Calculated properties

[r2SCAN] YNi₄Ge₂ (Pnma, no. 62): D_calc = 7.96 g/cm^3, energy relative to competing phases = 93 meV per atom, atomization energy per atom = 4.80 eV atom⁻¹, total density of states (TDOS) at EF = 0.55 per eV per atom
[Boltzmann equation in r2SCAN, with Si's mass set to 72.6] Li₄Ca₂MgSi₂N₆ (C2/m, no. 12), temperature: 300, mass of: Si, mass: 72.6: coherence fraction κC/(κP + κC) at room temperature from r2SCAN BTE calculations with one element's mass modified = 5.00 %, Γ_4ph/Γ_total of heat-carrying phonons at room temperature (r2SCAN, BTE, mass of one element changed) = 6.0 %, phonon MFP at 50% κL accumulation at room temperature from the r2SCAN BTE with the atomic mass of one element modified = 34.7 nm, lattice thermal conductivity along the a axis at room temperature from the Boltzmann transport equation in r2SCAN with the atomic mass of one element changed = 7.91 W/(m·K), r2SCAN lattice thermal conductivity κ_lat in the b direction at room temperature from the Boltzmann transport equation with one element's mass altered = 7.59 W/(m·K), c-axis lattice thermal conductivity at room temperature from the Boltzmann transport equation in r2SCAN with the atomic mass of one element altered = 8.78 W/(m·K)
[HSE06] indium(II) oxide (I4/mmm, no. 139), temperature: 300: κph at room temperature along the most thermally conductive direction, from the BTE at the HSE06 level = 23.91 W/(m·K), mean lattice contribution to the thermal conductivity at room temperature with all elements monoisotopic (Boltzmann equation, HSE06) = 22.71 W/(m·K), fraction of the scattering of heat-carrying phonons arising from four-phonon (4ph) processes in an HSE06 Boltzmann transport calculation at room temperature = 5.8 %, Λ at κ_cum/κL = 0.5 (HSE06 phonon BTE, 300 K) = 117.8 nm, a-axis lattice thermal conductivity at room temperature (BTE, HSE06) = 23.91 W/(m·K), HSE06-BTE κl ∥ b at room temperature = 23.91 W/(m·K)
[HSE06+TS (on r2SCAN+U+rVV10's structures)] Ca₂VCl₆ (C2/m, no. 12), scheme: MBD-FI, parts: layers: exfoliation energy per unit area (HSE06+TS-vdW) = 18.9 meV/Å²
[r2SCAN] BaHg₂Sn₂ (C2/m, no. 12): D_calc = 8.59 g/cm^3, energy relative to competing phases = -27 meV per atom, atomization energy per atom = 2.35 eV atom⁻¹, total density of states (TDOS) at EF = 0.20 per eV per atom
[r2SCAN] Y₃Ge₆N₁₁ (P4bm, no. 100): mean atomic volume = 13.4 Å^3/atom
[r2SCAN] CaLaMgTaO₆ (P2₁, no. 4), (1 0 -3) slab: surface energy σ = 1.44 J m⁻²
[r2SCAN+rVV10] Cd₃TeSe₂ (Fdd2, no. 43): κL along a at room temperature (BTE, r2SCAN) = 2.54 W/(m·K), κL along b at room temperature (r2SCAN, phonon BTE) = 2.63 W/(m·K), lattice thermal conductivity along [001] at room temperature obtained by solving the BTE with r2SCAN force constants = 2.89 W/(m·K), phonon mean free path at 50% cumulative lattice thermal conductivity at room temperature (BTE, r2SCAN) = 102.0 nm, average lattice thermal conductivity κL at room temperature without isotope scattering (Boltzmann transport equation, r2SCAN) = 2.70 W/(m·K), four-phonon scattering fraction for heat-carrying modes at room temperature from the Boltzmann transport equation with r2SCAN = 27.1 %
[HSE06] Zn₂TaN₃ (Cmc2₁, no. 36) (remark: without LO-TO splitting): maximum zone-center phonon frequency (no LO-TO splitting) = 866 cm-1
[PBEsol, from the optical spectrum] MgCuSn (F-43m), wavelength: 633, thickness: 10: plasma frequency of the Drude term = 7.06 eV
[r2SCAN+rVV10] CuGeAsTe (Pca2₁, no. 29): mean atomic volume = 23.9 Å^3/atom
[r2SCAN] BaY₂NiO₅ (Immm, no. 71): E_f = -3.06 eV atom⁻¹
[harmonic phonons (r2SCAN+U, with PBEsol+U's Born charges)] garnet-type Mn₃Fe₂Ge₃O₁₂: 1D u_rms(O) at 298 K (r2SCAN+U) = 0.09 Å, O phonon band center from r2SCAN+U = 445 cm-1
[r2SCAN+rVV10] Ag₃SbTe₄ (I-42m, no. 121): mean atomic volume = 32.5 Å^3/atom
[ensemble Monte Carlo (on r2SCAN's valleys corrected by HSE06)] ZnAlAsS (I2₁2₁2₁, no. 24), bands: hse06, direction: fastest, kelvin: 300, field: 100, length: 50: electron ⟨v⟩ over the first 50 nm travelled at F = 100 kV/cm = 1.80 10⁷ cm/s, MC-simulated electron mobility μn along the applied field = 400 cm2/V·s
[r2SCAN] ordered MgSn₀.₅Ge₀.₅N₂ (Pc, no. 7), (2 1 0) slab (remark: may be polar): surface energy σ = 1.84 J m⁻²
[r2SCAN] Zn2Si2SbAs3 (C2), (001) surface (remark: may be polar): surface energy σ = 0.86 J m⁻²
[rev-vdW-DF2] La₅S₄Br (R-3m, no. 166): D_calc = 5.85 g/cm^3, energy relative to competing phases = 14 meV per atom, total density of states (TDOS) at EF = 0.55 per eV per atom
[r2SCAN] barium zinc tungstate (Fm-3m, no. 225), (1 1 1) slab (remark: may be polar): surface energy σ = 1.53 J m⁻²
[r2SCAN] LaGa₂H₂ (P-3m1, no. 164), (0001) slab: surface energy σ = 0.59 J m⁻²
[derived from AMSET without the carriers' screening of phonons (r2SCAN's bands fitted to HSE06's, with spin-orbit coupling), and from the phonons' Boltzmann equation (r2SCAN+rVV10)] CdInSbTe (R3m, no. 160): peak p-type ZT at 600 K with the lattice thermal conductivity scaled from 300 K = 0.333
[PBEsol] Sc3Co2Ge3 (Cmcm), wavelength: 633, thickness: 10: CIELAB b* = 1, chroma C* = 4, planar-surface αs = 48 %, light transmittance τv of a layer of thickness 10 nm under daylight illumination = 29 %, width of the hyperbolic energy window = 0.00 eV, polarization-dependent reflectance difference (633 nm) = 7 points
[the Bethe-Salpeter equation (on r2SCAN's bands)] Ca2ZrO4 (Pbam): S1 exciton binding energy (BSE) = 0.812 eV, E(S1) − E(T1) = 36.9 meV, splitting between the lowest singlet and the first non-dark singlet = 312 meV, energy offset ΔE of the lowest optically bright exciton from the lowest singlet state = 346 meV
[r2SCAN+rVV10] TlTeS (P21), (10-3) surface: surface energy σ = 0.23 J m⁻²